Q: What does DFT-PBEsol give for the band of the Si-O stretch of OH bonded to Si (mixed with the motion of the slab's own bonds; bend of OH bonded to Si; the lower in wavenumber of 2 such; 2 modes per cell) at the reacting site after the step O-Hf(C5H5)2Cl* + H2O → O-Hf(C5H5)2(OH)* + HCl (earlier: HfCp2Cl2 binds at O-H and loses Cl as HCl) on (101)-oriented alpha-cristobalite SiO2 with 4.9 Q3 Si-OH surface sites per nm² (slab model with a cell area of 1.6 nm²) (remark: another conformer than in r2SCAN+rVV10; the product may have lower forms)?
A: The mean length of the stretching bonds is 1.641 Å.

Q: What does r2SCAN+rVV10 give for the band of the symmetric Ru-C stretch of CH bonded to two C and Ru (mixed with the motion of the slab's own bonds; one mode per cell) at the reacting site after the step Si-H* + Ru(EtCp)(dmpd) → Si-Ru(EtCp)* + Hdmpd (dmpd = 2,4-dimethylpentadienyl) on dimerized Si(100) slab (2×1 reconstruction, one terminal H per dimer atom) (slab model with a cell area of 1.2 nm²) (remark: the product may have lower forms)?
A: The mean length of the stretching bonds is 2.141 Å and the Cartesian force constant between the bond's two atoms (along the bond) is 7.7 eV/Å².